First-principles data

Within DFT (PBEsol), ordered Na0.75Li0.25NbO3 (C2, monoclinic) ((001)-plane biaxial strain: -1.5%) is found to have a hole mass (harmonic mean over directions) of 3.506 m_e, an energy relative to the unstrained cell of 4.697 meV/atom and a mean in-plane stress, positive in tension of -3.811 GPa. Within DFT (PBEsol), PbFe2TiO6 (R3, rhombohedral) (lattice parameters set to BaFe2TiO6 values) (remark: doubtful) is found to have a hole mass (harmonic mean over directions) of 2.982 m_e. Within rev-vdW-DF2, ordered InSe0.5S0.5 (P-6m2, hexagonal) (remark: doubtful: the gap is so narrow that the bands may be inverted) is found to have a hole mass (harmonic mean over directions) of 0.109 m_e. Within rSCAN, Li8ZrO6 (R-3, rhombohedral) is found to have a hole mass (harmonic mean over directions) of 1.358 m_e. Within r2SCAN meta-GGA, TiSiC2 (P3m1, trigonal) ((0001)-plane biaxial strain: -1.5%) is found to have a hole mass (harmonic mean over directions) of 0.673 m_e, an energy relative to the unstrained cell of 7.557 meV/atom and a mean in-plane stress, positive in tension of -6.498 GPa. GeSi2O6 (C222, orthorhombic) was studied in DFT (PBE) (remark: doubtful), where its hole mass (harmonic mean over directions) equals 3.153 m_e. PbZrO2Se (P4mm, tetragonal) ((100)-plane biaxial strain: +2%) was studied in DFT-LDA, where its hole mass (harmonic mean over directions) equals 0.540 m_e, its energy relative to the unstrained cell equals 6.904 meV/atom and its mean in-plane stress, positive in tension equals 3.002 GPa. Within WC, ordered Ti0.5Zr0.5S2 (P3m1, trigonal) (remark: doubtful: the gap is so narrow that the bands may be inverted) is found to have a hole mass (harmonic mean over directions) of 0.541 m_e. Within DFT-LDA, YInGa4Al2N8 (Pm) is found to have a hole mass (harmonic mean over directions) of 0.868 m_e. Within DFT (PBE), a two-dimensional (2D) nanosheet of SnBiSbTe4 (+1% in-plane uniaxial strain perpendicular to the shortest lattice vector) is found to have a hole mass (harmonic mean over directions) of 0.760 m_e, an energy relative to the unstrained cell of 0.517 meV/atom and a uniaxial stress, positive in tension of 0.700 N/m. Within DFT-LDA, As2O5 (Fdd2, orthorhombic) (+2.4% biaxial strain parallel to (100), zero out-of-plane strain) (remark: doubtful) is found to have a hole mass (harmonic mean over directions) of 2.770 m_e. Within PBEsol+U, ordered Cd0.5Zn0.5Te (P-4m2, tetragonal) is found to have a hole mass (harmonic mean over directions) of 0.174 m_e. tetragonal perovskite KNbO3 (uniaxial strain ∥ [110]: -1.5%) was studied in DFT-LDA (remark: doubtful), where its hole mass (harmonic mean over directions) equals 1.468 m_e. GeSc2Sb2Te7 (P3m1, trigonal) was studied in DFT-LDA (remark: doubtful: the gap is so narrow that the bands may be inverted), where its hole mass (harmonic mean over directions) equals 0.206 m_e. Within DFT (PBEsol), MgLaLuO4 (I4mm, tetragonal) (remark: doubtful) is found to have a hole mass (harmonic mean over directions) of 2.121 m_e. Hf3GeO8 (Cmmm, orthorhombic) was studied in DFT (PBEsol) (remark: doubtful), where its hole mass (harmonic mean over directions) equals 0.869 m_e. Within DFT-LDA, AgAlO2 (R3m) (at 1.5 GPa) is found to have a hole mass (harmonic mean over directions) of 1.136 m_e. Within DFT (PBEsol), ordered YTa0.5Nb0.5O4 (C2, monoclinic) ((001)-plane biaxial strain: -1%) is found to have a hole mass (harmonic mean over directions) of 1.775 m_e, an energy relative to the unstrained cell of 2.072 meV/atom and a mean in-plane stress, positive in tension of -2.525 GPa. Within r2SCAN meta-GGA, ordered AlSb0.25As0.75 (P3m1, trigonal) is found to have a hole mass (harmonic mean over directions) of 0.286 m_e. Within DFT (PBEsol), ScInAlGaO6 (R3) (-0.75% biaxial strain in the (0001) plane) (remark: doubtful) is found to have a hole mass (harmonic mean over directions) of 1.838 m_e and a mean in-plane stress, positive in tension of -2.999 GPa. Ga4Al4N7P (Cm, monoclinic) ((010)-plane biaxial strain: -2.4%) was studied in DFT (PBEsol), where its hole mass (harmonic mean over directions) equals 0.425 m_e, its energy relative to the unstrained cell equals 14.80 meV/atom and its mean in-plane stress, positive in tension equals -8.329 GPa. Within SCAN, ordered PbZr0.5Ti0.5O3 (P4mm, tetragonal) ([110] axis strained by -3%, remaining dimensions unchanged) is found to have a hole mass (harmonic mean over directions) of 0.503 m_e, an energy relative to the unstrained cell of 10.45 meV/atom and a uniaxial stress, positive in tension of -8.419 GPa. Within GLLB-SC, ordered GeS0.2Te0.8 (Cm, monoclinic) is found to have a hole mass (harmonic mean over directions) of 0.313 m_e. ordered Hf0.75Zr0.25O2 (C2/m, monoclinic) ((001)-plane biaxial strain: -1%) was studied in DFT (PBE), where its hole mass (harmonic mean over directions) equals 2.119 m_e, its energy relative to the unstrained cell equals 2.403 meV/atom and its mean in-plane stress, positive in tension equals -3.068 GPa.